rev-vdW-DF2 predicts that an adlayer of Cp on Si-terminated TiSi(210) (axes b < c < a) (slab area 1.95 × 10⁻¹⁴ cm² per cell) has an eΦ at an adsorbate coverage of 0.5 per nm² of 4.38 eV, a Bader net charge per adsorbed species (mean) at 0.5/nm² of -0.44 e, an eΦ at an adsorbate coverage of 1.0 per nm² of 4.22 eV, a Bader net charge per adsorbed species (mean) at 1.0/nm² of -0.46 e, an eΦ at an adsorbate coverage of 1.5 per nm² of 4.13 eV and a Bader net charge per adsorbed species (mean) at 1.5/nm² of -0.48 e.
DFT-PBEsol gives marcasite-type CuSe2 (r2SCAN-relaxed structure, c < a < b) a ⟨vF⟩ of 6.08 ×10⁵ m/s.
r2SCAN+rVV10//rev-vdW-DF2 predicts that dissociation of adsorbed SiI4 into SiI3* and I* on Si-terminated t-MoSi2(112) (tetragonal) (remark: the same calculation in rev-vdW-DF2 missed its lab check; an adsorbate has partly split; the saddle is mainly another motion than the bond's breaking) has an Ea from the adsorbed reactant of 0.77 eV.
transition-state theory on r2SCAN+rVV10 gives tetrakis(dimethylamido)molybdenum adsorbed on a full inhibitor layer of bis(dimethylamino)dimethylsilane (bound by SiMe2(NMe2)2 → SiC4H12N* + C2H6N*; 1.1 per nm²) on clean TiN(100) (at a gas pressure of 10 Pa, in a 1.78 nm² simulation cell) (remark: not checked against measurements; its electronic state is in doubt; with estimated vibrations) a log₁₀ of the equilibrium fractional surface coverage of the undissociated molecule at 250 °C, reactions excluded of -8.2.